DFT results

According to r2SCAN+rVV10, a neutral missing Te atom (V_Te) in Sb4SiTe7 in P-3m1, No. 164 (2c position, (x, y, z) = (0, 0, 0.22), tellurium-rich environment) has a total magnetic moment change ΔM of 0.0 μ_B. At the r2SCAN with HSE06 band edges level, an Al-for-Ti substitution (Al_Ti) in TiO2(B) (Wyckoff site 4i, x = 0.19, y = 0, z = 0.78) (remark: further charges may be stable) shows a no. of unpaired electrons for defect charge 0 of 1 and a no. of unpaired electrons for defect charge -1 of 0.00. According to r2SCAN+rVV10 with HSE06 band edges, a Te-for-I substitution (Te_I) in rhombohedral BiI3 in R-3, No. 148 (chemical potentials set by the host's decomposition products) has an energy of formation for net charge +3 with the electron chemical potential at the VBM of -0.74 eV, an energy of formation for net charge +2 with the electron chemical potential at the VBM of 0.28 eV, an energy of formation for net charge +1 with the electron chemical potential at the VBM of 0.48 eV, an energy of formation for net charge 0 with the electron chemical potential at the VBM of 1.22 eV and an energy of formation for net charge -1 with the electron chemical potential at the VBM of 2.31 eV. At the HSE06 level, O interstitial migration in zinc-blende ZnTe in F-43m, No. 216 (q = -2) shows an Em (3D) of 1.87 eV. According to r2SCAN, the (100) facet of Al3Pt5 in Pbam, No. 55 (Pt-terminated, with Al beneath) has a half the trace of the surface stress tensor (tensile positive) of 0.9 N/m. According to r2SCAN, the N–Al complex (N_O–Al_Si) in alpha-quartz SiO2 in P3_221, No. 154 has a pairing energy (positive if bound) for (Al_Si-N_O)⁺¹ from Al_Si⁰ + N_O⁺¹ of 1.12 eV, a pairing energy (positive if bound) for (Al_Si-N_O)⁰ from Al_Si⁰ + N_O⁰ of 1.19 eV, a pairing energy (positive if bound) for (Al_Si-N_O)⁻¹ from Al_Si⁻¹ + N_O⁰ of -0.20 eV and a pairing energy (positive if bound) for (Al_Si-N_O)⁻² from Al_Si⁻¹ + N_O⁻¹ of -2.02 eV. According to r2SCAN with HSE06 band edges, interstitial Sr in Sr5Ge2N6 in C2/c (remark: further charges may be stable) has a (+2/+1) thermodynamic transition level above the valence band edge of 2.48 eV, a (+2/+1) thermodynamic transition level below the conduction band edge of 0.03 eV, a (+1/0) thermodynamic transition level above the valence band edge of 2.50 eV and a (+1/0) thermodynamic transition level below the conduction band edge of 0.01 eV. At the HSE06 level, the (001) facet of C5H5CoN5O3 in P-1, No. 2 (H-terminated, with HO beneath, from the bulk band edges) shows a conduction band minimum below the vacuum level of 3.18 eV. According to PBE0, Ca on Y's site next to Zr on Y's site in cubic Y2O3 in Ia-3 has a pairing energy (positive if bound) for (Ca_Y-Zr_Y)⁺¹ from Ca_Y⁰ + Zr_Y⁺¹ of 0.17 eV, a pairing energy (positive if bound) for (Ca_Y-Zr_Y)⁰ from Ca_Y⁻¹ + Zr_Y⁺¹ of 0.37 eV, a pairing energy (positive if bound) for (Ca_Y-Zr_Y)⁻¹ from Ca_Y⁻¹ + Zr_Y⁰ of 0.07 eV and a pairing energy (positive if bound) for (Ca_Y-Zr_Y)⁻² from Ca_Y⁻¹ + Zr_Y⁻¹ of -0.18 eV. At the r2SCAN level, the (101) facet of PdCeSb2 in P4/nmm, No. 129 (Sb-terminated, with PdSb beneath) shows a Sb surface-atom displacement along the outward normal, referenced to the slab center of 0.14 Å. According to r2SCAN with HSE06 band edges, Sr on Ag's site in Ag3Cu3P2S8 in P1 (site 1a at 0 0 0, in the growth that favours it most) (remark: further charges may be stable) has a formation energy with the Fermi level at midgap of 1.72 eV. According to r2SCAN with HSE06 band edges, an Y-for-Ba substitution (Y_Ba) in cubic BaF2 (growth conditions giving the lowest defect formation energy) has a formation energy with the Fermi level at midgap of -2.69 eV.